Relaxed structures from a DFT study of P on Si's site near the interface of Si4O5N2 on Si(001)

They can include metastable forms and reference structures, such as a clean host or a free molecule. Learned potentials proposed many of the starting structures, and made any amorphous part.

A periodic cell (H6N22O54PSi153, charge +1), relaxed in r2SCAN:
236
Lattice="11.5491 0 0 0 11.5491 0 -0.5436 -0.5228 28.8671" pbc="T T T"
O 10.914 7.263 0.122
Si 2.048 3.851 0.309
O 0.387 11.228 0.305
O 3.262 11.266 0.344
Si 9.374 3.784 0.533
O 5.15 6.031 0.543
Si 10.302 11.341 0.546
Si 4.569 7.538 0.619
Si 4.913 11.242 0.622
Si 5.088 3.323 0.72
O 1.444 2.51 0.959
Si 9.467 7.421 0.98
Si 2.271 7.571 0.984
Si 1.817 11.171 1.163
Si 9.552 1.735 1.812
O 5.537 8.063 1.816
Si 5.442 5.226 1.987
Si 1.764 5.544 1.992
Si 9.538 9.527 1.987
Si 5.402 1.499 2.058
Si 9.378 5.476 2.178
Si 1.66 1.579 2.335
Si 5.522 9.651 2.282
Si 1.802 9.299 2.427
Si 7.521 1.721 3.213
Si 11.378 5.516 3.411
Si 7.376 5.562 3.37
Si 7.594 9.619 3.395
Si 11.239 1.767 3.521
Si 3.635 5.549 3.469
Si 11.313 9.395 3.543
Si 3.629 1.751 3.578
Si 3.686 9.544 3.744
Si 7.471 3.628 4.715
Si 7.479 7.567 4.686
Si 7.541 -0.073 4.79
Si 11.331 7.441 4.827
Si 3.664 3.686 4.896
Si 11.348 3.675 4.87
Si 3.679 7.49 4.87
Si 11.302 11.366 4.85
Si 3.598 -0.092 5.013
Si 9.375 7.493 6.139
Si 1.723 3.671 6.236
Si 5.615 3.661 6.197
Si 9.381 3.688 6.164
Si 1.718 7.506 6.189
Si 5.624 7.52 6.175
Si 5.616 11.421 6.196
Si 9.407 11.407 6.217
Si 1.647 11.416 6.258
Si 9.401 9.443 7.519
Si 1.694 9.453 7.534
Si 5.591 9.466 7.527
Si 1.706 1.767 7.611
Si 5.604 1.756 7.58
Si 9.43 1.776 7.571
Si 1.728 5.61 7.587
Si 5.63 5.604 7.555
Si 9.389 5.606 7.554
Si 3.664 1.744 8.918
Si 7.512 1.751 8.94
Si 3.682 5.62 8.922
Si 11.335 5.62 8.93
Si 3.635 9.48 8.866
Si 7.501 9.47 8.912
Si 11.334 9.474 8.896
Si 11.346 1.77 8.956
Si 7.509 5.615 8.961
Si -0.188 -0.171 10.308
Si 3.65 -0.179 10.279
Si 7.507 -0.17 10.316
Si -0.187 3.685 10.297
Si 3.674 3.665 10.265
Si 7.506 3.668 10.284
Si -0.188 7.58 10.273
Si 3.649 7.588 10.258
Si 7.508 7.571 10.289
Si 9.427 3.638 11.621
Si 1.761 3.654 11.638
Si 5.586 3.677 11.638
Si 9.449 7.606 11.63
Si 5.567 7.655 11.622
Si 1.754 -0.175 11.684
Si 5.553 -0.165 11.664
Si 9.444 -0.159 11.68
Si 1.735 7.561 11.659
Si 9.473 5.613 12.843
Si 5.528 5.689 12.855
Si 5.558 1.752 13.025
Si 1.752 5.586 12.963
Si 1.744 1.752 13.061
Si 9.44 1.756 13.059
Si 1.796 9.467 13.088
Si 5.61 9.525 13.118
Si 9.444 9.496 13.08
Si 7.509 5.775 14.045
Si -0.217 5.447 14.248
Si 3.689 5.67 14.317
Si -0.183 1.713 14.444
Si 7.48 1.723 14.388
Si 3.671 1.812 14.446
Si -0.159 9.436 14.415
Si 3.71 9.465 14.536
Si 7.555 9.63 14.521
Si 7.329 3.859 15.29
Si -0.122 7.372 15.53
Si 7.527 7.552 15.592
Si -0.178 -0.215 15.835
Si 3.746 -0.096 15.831
Si -0.256 3.623 15.832
Si 3.619 3.808 15.761
Si 3.735 7.476 15.875
Si 7.641 -0.009 16.07
Si 9.078 3.866 16.74
Si 5.635 4.445 16.817
Si 9.489 7.091 16.772
Si 1.688 6.889 16.933
Si 1.762 0.183 17.044
Si 5.781 6.801 16.952
H 1.746 1.682 17.061
Si 1.708 4.378 17.071
Si 5.605 -0.034 17.316
N 9.286 5.435 17.406
Si 9.7 -0.005 17.521
O 8.329 2.766 17.78
O 1.383 7.866 18.231
O 5.385 10.118 18.218
N 5.692 1.35 18.441
O 6.068 3.959 18.365
N 9.778 7.636 18.416
O 6.281 6.993 18.512
O 9.512 10.248 18.484
O 10.239 1.15 18.603
Si 6.939 2.608 18.623
O 1.981 3.713 18.559
Si 9.702 6.006 18.94
Si 1.867 -0.044 19.38
O 11.136 5.434 19.445
Si 9.408 8.94 19.426
N 3.587 -0.089 19.627
O 3.437 8.678 19.575
Si 4.45 9.95 19.559
Si 1.827 8.385 19.69
Si 4.577 1.332 19.792
Si 7.141 7.076 19.883
N 1.067 1.491 19.989
Si 1.942 3.045 20.038
N 7.818 8.675 20.018
Si 10.891 1.332 20.1
O 7.465 2.336 20.127
N 8.481 5.919 20.119
N 1.21 9.998 20.078
N 3.513 2.539 20.568
O 1.371 7.104 20.673
O 7.6 -0.281 20.824
Si 0.456 5.708 20.793
O 10.394 9.014 20.771
O 5.438 9.727 20.822
O 10.612 -0.014 20.939
H 6.157 6.854 20.942
O 10.232 2.492 21.047
O 1.339 4.306 20.98
Si 7.044 9.767 21.067
Si -0.089 10.189 21.19
N 5.415 1.188 21.346
Si 7.101 1.209 21.257
Si 9.015 5.649 21.718
N 10.749 5.896 21.997
H 2.945 0.535 22.087
Si 3.919 1.629 22.06
O 8.658 4.171 22.276
Si 9.299 2.694 22.381
O 8.046 1.659 22.504
O 8.114 6.699 22.569
O 7.353 9.298 22.604
O 0.537 10.389 22.691
Si 7.252 7.844 23.304
O 5.66 7.467 23.354
O 3.991 2.059 23.634
H 1.295 4.849 23.638
Si 10.958 6.238 23.662
O 10.154 2.553 23.771
O 10.792 7.828 23.995
H 7.077 4.457 24.244
N 0.86 5.531 24.248
Si 1.029 10.909 24.162
O 2.546 -0.077 24.344
O 3.23 8.114 24.329
O 9.697 5.598 24.472
O 0.112 0.608 24.657
Si 4.72 7.552 24.665
Si 3.618 1.029 24.871
N 7.858 7.785 24.912
Si 10.575 1.708 25.079
N 7.126 4.992 25.1
N 0.882 9.509 25.136
O 4.609 6.059 25.339
Si 8.396 6.121 25.284
Si 10.903 8.787 25.305
O 4.937 0.263 25.406
O 9.81 9.965 25.45
Si 2.202 8.526 25.536
O 9.324 0.985 25.799
N 5.392 8.652 25.807
Si 1.369 5.583 25.875
Si 7.076 8.86 26.024
N 7.297 10.586 26.033
O 3.047 1.955 26.072
Si 5.757 5.175 26.102
O -0.276 2.739 26.219
O 1.81 7.092 26.21
O 2.472 4.47 26.251
Si 8.924 11.034 26.305
O 10.874 7.872 26.641
O 2.964 9.393 26.649
Si 5.934 -0.074 26.657
N 5.138 3.688 26.706
Si 3.447 3.321 26.867
N 8.855 6.131 26.924
N 0.012 5.234 26.963
Si 4.461 9.117 27.16
O 6.475 1.309 27.302
O 6.296 6.029 27.384
Si 10.43 6.509 27.387
P -0.134 3.671 27.484
O 7.463 8.382 27.537
Si 6.1 2.785 27.888
Si 7.619 6.795 27.929
N 5.087 10.552 27.88
O 9.198 10.941 27.895
O 4.381 7.89 28.192
O 10.115 3.532 28.323
O 7.535 3.393 28.392
H 1.175 7.323 28.514
N 3.089 3.099 28.552

A periodic cell (H6N22O54PSi153, charge +1), relaxed in r2SCAN:
236
Lattice="11.5491 0 0 0 11.5491 0 -0.5436 -0.5228 28.8671" pbc="T T T"
O 10.93 7.105 0.055
Si 2.097 3.322 0.338
O 0.402 11.29 0.287
O 3.295 11.28 0.316
Si 9.35 3.746 0.469
Si 10.313 11.332 0.548
O 5.003 5.999 0.552
Si 4.527 7.543 0.633
Si 4.941 11.214 0.611
Si 5.129 3.251 0.753
O 1.516 4.737 0.863
Si 9.509 7.374 0.933
Si 2.245 7.758 1.031
Si 1.844 11.336 1.124
Si 9.569 1.739 1.788
O 5.528 8.026 1.825
Si 5.375 5.204 1.983
Si 9.586 9.494 1.956
Si 5.479 1.446 2.084
Si 1.807 1.834 2.148
Si 1.672 5.796 2.132
Si 9.389 5.452 2.151
Si 5.542 9.623 2.27
Si 1.824 9.499 2.465
Si 7.572 1.713 3.229
Si 7.36 5.554 3.324
Si 11.349 1.883 3.381
Si 7.627 9.605 3.363
Si 3.6 5.563 3.501
Si 11.316 5.623 3.496
Si 3.68 1.745 3.563
Si 11.328 9.461 3.552
Si 3.724 9.573 3.762
Si 7.481 3.64 4.702
Si 7.489 7.561 4.663
Si 7.581 -0.086 4.778
Si 11.347 -0.072 4.779
Si 3.673 3.682 4.896
Si 11.365 3.716 4.854
Si 3.683 7.512 4.879
Si 11.31 7.534 4.88
Si 3.634 -0.067 5.026
Si 9.394 3.703 6.149
Si 1.662 -0.104 6.239
Si 5.655 -0.106 6.194
Si 9.457 -0.089 6.182
Si 1.732 3.683 6.233
Si 5.628 3.671 6.191
Si 1.724 7.535 6.201
Si 5.638 7.541 6.167
Si 9.357 7.543 6.162
Si 5.639 5.621 7.545
Si 9.403 5.627 7.543
Si 1.699 9.487 7.531
Si 5.609 9.488 7.522
Si 9.415 9.499 7.513
Si 1.713 1.784 7.61
Si 5.624 1.774 7.582
Si 9.434 1.804 7.568
Si 1.737 5.626 7.582
Si 3.675 1.759 8.912
Si 7.523 1.773 8.948
Si 3.692 5.636 8.916
Si 11.343 5.635 8.926
Si 3.646 9.503 8.858
Si 7.514 9.511 8.91
Si 11.342 9.495 8.896
Si 11.351 1.786 8.953
Si 7.519 5.631 8.952
Si 3.655 7.607 10.249
Si -0.186 -0.153 10.309
Si 3.656 -0.161 10.277
Si 7.509 -0.145 10.326
Si -0.183 3.7 10.295
Si 3.681 3.681 10.261
Si 7.512 3.691 10.288
Si -0.182 7.596 10.268
Si 7.521 7.595 10.275
Si 1.766 3.667 11.636
Si 5.588 3.693 11.64
Si 9.432 3.654 11.624
Si 9.455 7.619 11.626
Si 5.576 7.672 11.611
Si 1.758 -0.161 11.682
Si 5.553 -0.147 11.668
Si 9.448 -0.144 11.684
Si 1.742 7.574 11.654
Si 9.477 5.628 12.845
Si 5.53 5.708 12.853
Si 5.555 1.766 13.031
Si 1.754 5.599 12.961
Si 1.744 1.764 13.061
Si 9.441 1.769 13.063
Si 1.797 9.478 13.086
Si 5.61 9.537 13.116
Si 9.446 9.506 13.079
Si 7.511 5.786 14.046
Si -0.213 5.46 14.251
Si 3.688 5.684 14.318
Si -0.182 1.723 14.448
Si 7.478 1.731 14.39
Si -0.158 9.445 14.414
Si 3.666 1.822 14.452
Si 3.709 9.472 14.535
Si 7.555 9.638 14.519
Si 7.324 3.867 15.289
Si -0.123 7.384 15.535
Si 7.524 7.562 15.593
Si -0.185 -0.21 15.838
Si 3.734 -0.092 15.835
Si -0.257 3.633 15.835
Si 3.615 3.82 15.763
Si 3.727 7.486 15.881
Si 7.635 -0.006 16.071
Si 9.073 3.872 16.737
Si 5.632 4.448 16.82
Si 9.485 7.104 16.774
Si 5.774 6.806 16.949
Si 1.679 6.903 16.949
Si 1.75 0.167 17.06
H 1.741 1.665 17.097
Si 1.704 4.385 17.078
Si 5.595 -0.037 17.314
N 9.278 5.444 17.398
Si 9.691 -0.007 17.526
O 8.326 2.774 17.783
O 1.362 7.879 18.248
O 5.375 10.115 18.216
N 5.684 1.348 18.439
O 6.064 3.956 18.368
N 9.774 7.637 18.425
O 6.271 6.994 18.51
O 9.503 10.248 18.495
O 10.23 1.148 18.608
Si 6.935 2.604 18.623
O 1.979 3.702 18.559
Si 9.695 6.004 18.934
Si 1.854 -0.056 19.403
O 11.13 5.423 19.43
Si 9.401 8.938 19.438
N 3.578 -0.096 19.624
O 3.419 8.674 19.579
Si 4.438 9.943 19.556
Si 1.811 8.383 19.712
Si 4.569 1.325 19.788
Si 7.133 7.064 19.878
N 1.058 1.484 19.997
Si 1.937 3.035 20.039
N 7.81 8.661 20.024
Si 10.882 1.328 20.104
O 7.463 2.311 20.124
N 8.47 5.902 20.109
N 1.205 9.994 20.139
N 3.503 2.523 20.574
O 1.356 7.09 20.683
O 7.592 -0.306 20.842
Si 0.441 5.691 20.783
O 10.377 9.018 20.792
O 5.424 9.713 20.819
O 10.597 -0.014 20.946
H 6.147 6.838 20.936
O 1.335 4.3 20.975
O 10.227 2.487 21.055
Si 7.027 9.745 21.074
Si -0.114 10.192 21.234
N 5.406 1.171 21.342
Si 7.091 1.188 21.256
Si 8.998 5.624 21.707
N 10.731 5.863 21.982
H 2.937 0.493 22.079
Si 3.905 1.594 22.056
O 8.638 4.149 22.274
Si 9.283 2.676 22.38
O 8.036 1.638 22.505
O 8.083 6.659 22.56
O 7.313 9.257 22.61
O 0.447 10.417 22.765
Si 7.212 7.798 23.296
O 5.62 7.413 23.353
H 1.49 5.102 23.541
O 3.974 2.007 23.633
Si 10.944 6.179 23.652
O 10.134 2.521 23.783
O 10.775 7.779 23.955
H 6.973 4.441 24.203
N 0.833 5.431 24.237
Si 0.987 10.882 24.242
O 2.52 -0.136 24.358
O 3.178 8.018 24.362
O 9.677 5.548 24.46
Si 4.688 7.489 24.673
O 0.123 0.629 24.803
Si 3.606 0.97 24.864
N 7.828 7.725 24.899
Si 10.519 1.714 25.122
N 7.08 4.926 25.084
N 0.852 9.437 25.174
O 4.584 5.998 25.349
Si 8.353 6.054 25.256
Si 10.874 8.691 25.299
O 4.935 0.21 25.385
O 9.801 9.888 25.48
Si 2.156 8.417 25.58
O 9.288 0.936 25.82
N 5.366 8.606 25.794
Si 1.34 5.447 25.874
Si 7.052 8.802 26.013
N 7.287 10.528 26.024
O 3.029 1.88 26.062
Si 5.724 5.109 26.118
O 1.763 6.967 26.245
O 2.482 4.391 26.279
Si 8.909 10.967 26.316
Si 5.929 -0.118 26.64
O 10.842 7.691 26.575
N 5.107 3.623 26.725
O 2.93 9.29 26.683
N -0.079 4.977 26.837
Si 3.425 3.22 26.9
N 8.802 6.023 26.897
P -0.474 3.352 27.037
Si 4.449 9.066 27.159
O 6.479 1.263 27.289
Si 10.401 6.317 27.324
O 6.265 5.965 27.399
O 7.452 8.314 27.517
O 0.681 2.569 27.753
Si 6.074 2.727 27.897
Si 7.603 6.728 27.917
N 5.083 10.509 27.859
O 9.184 10.89 27.903
O 9.917 3.349 28.065
O 4.418 7.846 28.197
O 7.457 3.4 28.425
N 3.141 2.865 28.583
H 1.098 7.439 28.569

A periodic cell (H6N22O54PSi153, charge +1), relaxed in r2SCAN:
236
Lattice="11.5491 0 0 0 11.5491 0 -0.5436 -0.5228 28.8671" pbc="T T T"
O 10.901 7.266 0.139
O 0.395 11.34 0.278
O 3.3 11.319 0.31
Si 10.302 11.39 0.508
Si 9.299 3.823 0.556
O 5.123 6.012 0.578
Si 4.566 7.53 0.641
Si 4.942 11.241 0.617
Si 2.193 3.597 0.674
Si 5.179 3.277 0.812
Si 9.455 7.446 0.994
Si 2.268 7.605 1.004
Si 1.843 11.347 1.105
Si 9.572 1.773 1.799
O 5.55 8.059 1.827
Si 5.459 5.229 2.024
Si 1.787 5.552 2.026
Si 9.553 9.568 1.968
Si 5.479 1.451 2.117
Si 1.82 1.83 2.207
Si 9.387 5.508 2.206
Si 5.531 9.651 2.278
Si 1.813 9.43 2.379
Si 7.577 1.724 3.247
Si 11.351 1.858 3.411
Si 7.387 5.588 3.395
Si 11.398 5.552 3.429
Si 7.61 9.643 3.385
Si 3.65 5.556 3.505
Si 11.338 9.448 3.517
Si 3.688 1.729 3.611
Si 3.688 9.562 3.733
Si 7.492 3.644 4.728
Si 7.498 7.597 4.691
Si 7.581 -0.068 4.805
Si 11.35 7.494 4.814
Si 11.357 11.444 4.781
Si 3.69 3.681 4.91
Si 11.373 3.698 4.861
Si 3.693 7.512 4.871
Si 3.632 11.45 5.036
Si 9.4 7.526 6.134
Si 9.469 -0.106 6.189
Si 1.741 3.68 6.237
Si 5.638 3.669 6.21
Si 9.407 3.698 6.162
Si 1.731 7.528 6.186
Si 5.639 7.548 6.175
Si 1.663 11.434 6.249
Si 5.651 11.431 6.207
Si 5.643 5.623 7.549
Si 9.412 5.626 7.541
Si 1.703 9.473 7.531
Si 5.613 9.481 7.538
Si 9.437 9.477 7.505
Si 1.718 1.778 7.612
Si 5.621 1.765 7.589
Si 9.448 1.791 7.57
Si 1.74 5.625 7.579
Si 3.675 1.753 8.919
Si 7.53 1.76 8.943
Si 3.694 5.632 8.916
Si 7.527 5.629 8.95
Si 11.348 5.63 8.927
Si 3.646 9.495 8.864
Si 7.53 9.49 8.905
Si 11.351 9.484 8.901
Si 11.358 1.779 8.959
Si -0.181 -0.162 10.311
Si 3.655 -0.17 10.28
Si 7.518 -0.16 10.319
Si -0.181 3.695 10.296
Si 3.68 3.676 10.261
Si 7.516 3.681 10.278
Si -0.179 7.587 10.272
Si 3.656 7.598 10.252
Si 7.525 7.584 10.278
Si 9.431 3.645 11.62
Si 1.766 3.66 11.637
Si 5.592 3.686 11.633
Si 9.457 7.609 11.629
Si 5.577 7.662 11.611
Si 1.759 -0.17 11.686
Si 5.559 -0.159 11.662
Si 9.45 -0.154 11.683
Si 1.743 7.563 11.655
Si 9.474 5.616 12.845
Si 5.531 5.698 12.851
Si 5.557 1.758 13.021
Si 1.75 5.59 12.964
Si 1.742 1.756 13.061
Si 9.438 1.761 13.059
Si 1.798 9.466 13.083
Si 5.61 9.526 13.114
Si 9.444 9.497 13.078
Si 7.51 5.776 14.047
Si -0.219 5.443 14.252
Si 3.687 5.675 14.314
Si -0.188 1.712 14.444
Si 7.475 1.725 14.386
Si 3.668 1.814 14.443
Si -0.158 9.426 14.405
Si 3.708 9.463 14.532
Si 7.551 9.627 14.519
Si 7.321 3.859 15.291
Si -0.13 7.369 15.532
Si 7.521 7.552 15.595
Si -0.189 -0.231 15.821
Si 3.731 -0.098 15.826
Si -0.267 3.617 15.838
Si 3.607 3.81 15.755
Si 3.725 7.477 15.878
Si 7.619 -0.013 16.065
Si 9.062 3.86 16.75
Si 5.619 4.444 16.811
Si 9.48 7.089 16.776
Si 5.77 6.799 16.95
Si 1.676 6.885 16.937
Si 1.744 0.172 17.039
H 1.728 1.671 17.063
Si 1.697 4.375 17.073
Si 5.579 -0.041 17.321
N 9.277 5.431 17.41
Si 9.677 -0.032 17.492
O 8.305 2.764 17.791
O 1.358 7.849 18.241
O 5.357 10.11 18.221
N 5.656 1.341 18.447
O 6.041 3.953 18.36
N 9.765 7.633 18.422
O 6.266 6.979 18.512
O 9.475 10.239 18.478
O 10.232 1.126 18.557
Si 6.906 2.6 18.621
O 1.973 3.711 18.561
Si 9.69 6.003 18.944
Si 1.84 -0.056 19.376
Si 9.381 8.935 19.429
O 11.12 5.431 19.458
N 3.557 -0.103 19.632
O 3.405 8.666 19.577
Si 4.421 9.937 19.561
Si 1.797 8.373 19.699
Si 4.542 1.319 19.803
Si 7.124 7.061 19.884
N 1.042 1.485 19.971
Si 1.92 3.036 20.037
N 7.793 8.66 20.021
Si 10.865 1.324 20.055
O 7.415 2.317 20.127
N 8.469 5.914 20.122
N 1.18 9.99 20.085
N 3.482 2.524 20.582
O 1.342 7.096 20.689
O 7.558 -0.306 20.824
Si 0.436 5.694 20.809
O 10.36 9.023 20.779
O 5.404 9.702 20.824
O 10.591 -0.004 20.928
O 10.166 2.501 20.944
H 6.139 6.833 20.943
O 1.318 4.292 20.985
Si 7.008 9.74 21.072
Si 7.052 1.182 21.249
Si -0.119 10.195 21.195
N 5.371 1.163 21.361
Si 8.996 5.634 21.721
N 10.732 5.856 22.022
H 2.902 0.52 22.102
Si 3.877 1.614 22.078
Si 9.251 2.672 22.291
O 8.616 4.152 22.251
O 8.008 1.639 22.479
O 8.091 6.673 22.576
O 7.306 9.262 22.61
O 0.498 10.394 22.703
Si 7.214 7.807 23.31
O 5.626 7.413 23.368
O 10.156 2.476 23.629
O 3.935 2.053 23.655
H 1.266 4.76 23.691
Si 10.938 6.166 23.696
O 10.79 7.758 24.026
Si 1.001 10.892 24.181
H 7.031 4.409 24.295
N 0.828 5.438 24.302
O 3.197 8.062 24.348
O 2.511 -0.08 24.379
O 9.655 5.544 24.49
O 0.079 0.585 24.693
Si 4.689 7.503 24.682
Si 3.578 1.034 24.909
N 7.823 7.746 24.917
Si 10.478 1.662 24.97
N 7.09 4.946 25.15
N 0.862 9.478 25.14
Si 8.358 6.085 25.304
Si 10.886 8.748 25.311
O 4.912 0.272 25.417
O 4.576 6.018 25.373
O 9.784 9.919 25.432
Si 2.173 8.484 25.553
O 9.227 0.938 25.678
N 5.36 8.618 25.809
Si 1.351 5.524 25.93
O 11.004 2.825 26.05
Si 7.042 8.828 26.025
N 7.265 10.551 26.017
O 3.013 1.937 26.134
Si 5.717 5.137 26.154
O 1.764 7.05 26.224
Si 8.889 11.002 26.261
O 2.453 4.447 26.389
Si 5.922 -0.087 26.65
O 10.86 7.855 26.663
O 2.937 9.35 26.669
N 5.09 3.659 26.779
N 8.829 6.126 26.941
Si 3.403 3.271 27
N -0.035 5.188 27
Si 4.443 9.093 27.168
O 6.485 1.289 27.301
P -0.406 3.64 27.347
O 6.27 6.016 27.414
Si 10.402 6.5 27.41
O 7.435 8.371 27.542
O 9.206 10.973 27.849
Si 6.074 2.746 27.918
Si 7.593 6.788 27.949
N 5.088 10.531 27.87
O 0.677 2.915 28.155
O 9.892 3.597 28.205
O 4.382 7.873 28.207
O 7.455 3.426 28.441
H 1.185 7.302 28.519
N 3.159 2.981 28.709

A periodic cell (H6N22O54PSi153, net moment 1 μB), relaxed in r2SCAN:
236
Lattice="11.5491 0 0 0 11.5491 0 -0.5436 -0.5228 28.8671" pbc="T T T"
O 10.912 7.257 0.124
Si 2.048 3.84 0.318
O 0.394 11.209 0.284
O 3.261 11.251 0.33
Si 9.368 3.773 0.538
O 5.16 6.021 0.541
Si 4.569 7.525 0.617
Si 4.911 11.235 0.627
Si 10.31 11.332 0.55
Si 5.084 3.315 0.727
O 1.444 2.485 0.939
Si 9.465 7.415 0.99
Si 2.272 7.552 0.985
Si 1.818 11.155 1.155
Si 9.545 1.723 1.808
O 5.542 8.062 1.801
Si 5.447 5.216 1.989
Si 1.758 5.529 1.998
Si 9.536 9.524 1.989
Si 5.402 1.489 2.056
Si 9.375 5.464 2.179
Si 1.658 1.565 2.327
Si 5.525 9.645 2.281
Si 1.802 9.285 2.423
Si 7.519 1.714 3.201
Si 11.372 5.511 3.414
Si 7.374 5.557 3.372
Si 7.594 9.611 3.396
Si 11.237 1.758 3.513
Si 3.636 5.54 3.467
Si 11.313 9.387 3.543
Si 3.624 1.746 3.571
Si 3.686 9.536 3.74
Si 7.463 3.619 4.716
Si 7.479 7.561 4.694
Si 7.543 -0.077 4.789
Si 11.326 7.436 4.835
Si 11.3 11.359 4.848
Si 3.659 3.679 4.895
Si 11.341 3.666 4.868
Si 3.674 7.483 4.872
Si 3.598 11.451 5.008
Si 9.372 7.488 6.148
Si 1.717 3.666 6.234
Si 5.61 3.659 6.2
Si 9.374 3.68 6.163
Si 1.715 7.502 6.192
Si 5.622 7.516 6.178
Si 5.616 11.415 6.195
Si 9.406 11.4 6.219
Si 1.647 11.408 6.256
Si 1.691 9.447 7.536
Si 9.4 9.437 7.521
Si 5.586 9.462 7.526
Si 1.704 1.761 7.608
Si 5.599 1.751 7.578
Si 9.426 1.77 7.57
Si 1.722 5.603 7.586
Si 5.62 5.599 7.553
Si 9.388 5.597 7.553
Si 3.66 1.739 8.918
Si 7.508 1.747 8.938
Si 3.676 5.617 8.924
Si 11.331 5.613 8.932
Si 3.632 9.475 8.871
Si 7.497 9.467 8.911
Si 11.331 9.469 8.899
Si 11.342 1.763 8.955
Si 7.504 5.611 8.957
Si -0.193 -0.175 10.311
Si 3.645 -0.183 10.283
Si 7.502 -0.174 10.316
Si -0.188 3.679 10.299
Si 3.67 3.661 10.267
Si 7.501 3.664 10.282
Si -0.191 7.575 10.276
Si 3.644 7.582 10.264
Si 7.504 7.567 10.289
Si 1.758 3.647 11.64
Si 9.422 3.634 11.62
Si 5.582 3.674 11.637
Si 9.445 7.603 11.629
Si 5.564 7.651 11.622
Si 1.749 -0.178 11.686
Si 5.549 -0.168 11.665
Si 9.438 -0.162 11.68
Si 1.731 7.557 11.661
Si 9.47 5.609 12.841
Si 5.526 5.685 12.855
Si 5.553 1.748 13.025
Si 1.749 5.582 12.964
Si 1.741 1.747 13.065
Si 9.434 1.752 13.06
Si 1.791 9.463 13.087
Si 5.606 9.522 13.118
Si 9.44 9.492 13.08
Si 7.507 5.77 14.047
Si -0.22 5.444 14.25
Si 3.687 5.667 14.319
Si -0.188 1.711 14.447
Si 7.475 1.721 14.39
Si 3.669 1.81 14.449
Si -0.162 9.432 14.415
Si 3.705 9.462 14.537
Si 7.551 9.626 14.524
Si 7.325 3.856 15.295
Si -0.125 7.37 15.531
Si 7.523 7.547 15.594
Si -0.184 -0.219 15.837
Si 3.744 -0.099 15.833
Si -0.258 3.62 15.835
Si 3.617 3.805 15.764
Si 3.732 7.473 15.877
Si 7.638 -0.014 16.07
Si 9.076 3.864 16.741
Si 5.631 4.442 16.821
Si 9.485 7.09 16.771
Si 1.686 6.885 16.931
Si 1.757 0.182 17.043
Si 5.777 6.796 16.953
H 1.738 1.681 17.074
Si 1.705 4.377 17.07
Si 5.604 -0.038 17.316
N 9.283 5.434 17.41
Si 9.696 -0.006 17.52
O 8.329 2.768 17.791
O 1.382 7.862 18.234
O 5.385 10.117 18.226
N 5.691 1.346 18.446
O 6.065 3.956 18.373
N 9.776 7.635 18.42
O 6.278 6.992 18.516
O 9.51 10.251 18.494
O 10.236 1.147 18.608
Si 6.936 2.607 18.626
O 1.978 3.713 18.562
Si 9.7 6.005 18.94
Si 1.864 -0.047 19.377
O 11.134 5.432 19.449
Si 9.407 8.938 19.428
N 3.584 -0.092 19.633
O 3.435 8.675 19.583
Si 4.449 9.948 19.564
Si 1.825 8.381 19.69
Si 4.575 1.328 19.793
Si 7.141 7.073 19.883
N 1.065 1.489 19.992
Si 1.94 3.042 20.038
N 7.816 8.672 20.023
Si 10.889 1.329 20.101
O 7.461 2.333 20.132
N 8.48 5.916 20.122
N 1.208 9.994 20.08
N 3.511 2.536 20.571
O 1.37 7.101 20.677
O 7.598 -0.284 20.831
Si 0.455 5.705 20.795
O 10.392 9.013 20.776
O 5.436 9.725 20.828
O 10.612 -0.016 20.944
H 6.159 6.849 20.945
O 1.337 4.303 20.984
O 10.23 2.489 21.051
Si 7.042 9.763 21.07
Si -0.09 10.187 21.191
N 5.412 1.183 21.35
Si 7.098 1.206 21.259
Si 9.015 5.647 21.719
N 10.748 5.892 21.999
H 2.941 0.53 22.088
Si 3.915 1.624 22.061
O 8.656 4.168 22.278
Si 9.297 2.691 22.384
O 8.043 1.657 22.507
O 8.115 6.699 22.568
O 7.351 9.295 22.608
O 0.537 10.385 22.692
Si 7.251 7.84 23.306
O 5.66 7.462 23.353
O 3.99 2.053 23.635
H 1.288 4.84 23.642
Si 10.956 6.233 23.665
O 10.152 2.547 23.773
O 10.792 7.823 23.997
H 7.078 4.451 24.244
N 0.857 5.526 24.249
Si 1.028 10.905 24.164
O 2.545 -0.081 24.344
O 3.23 8.107 24.326
O 9.693 5.593 24.47
O 0.111 0.605 24.655
Si 4.721 7.545 24.666
Si 3.618 1.024 24.874
N 7.857 7.78 24.913
Si 10.575 1.704 25.083
N 7.125 4.987 25.099
N 0.882 9.503 25.134
O 4.61 6.051 25.336
Si 8.395 6.115 25.288
Si 10.902 8.781 25.308
O 4.936 0.256 25.406
O 9.81 9.96 25.448
Si 2.203 8.52 25.534
O 9.324 0.977 25.799
N 5.392 8.645 25.806
Si 1.367 5.576 25.878
Si 7.074 8.855 26.027
N 7.296 10.58 26.033
O 3.045 1.95 26.071
Si 5.757 5.168 26.104
O -0.275 2.736 26.215
O 2.474 4.465 26.243
O 1.809 7.087 26.206
Si 8.923 11.027 26.31
O 10.875 7.865 26.641
O 2.966 9.392 26.641
Si 5.932 -0.081 26.661
N 5.136 3.682 26.705
Si 3.446 3.318 26.87
N 8.856 6.126 26.924
N 0.012 5.229 26.963
Si 4.459 9.109 27.162
O 6.473 1.304 27.298
O 6.298 6.028 27.378
Si 10.43 6.502 27.392
P -0.136 3.665 27.49
O 7.463 8.376 27.538
Si 6.096 2.777 27.896
Si 7.621 6.789 27.936
N 5.087 10.542 27.88
O 9.201 10.931 27.896
O 4.367 7.873 28.179
O 10.106 3.525 28.313
O 7.535 3.388 28.383
N 3.087 3.098 28.55
H 1.176 7.309 28.516
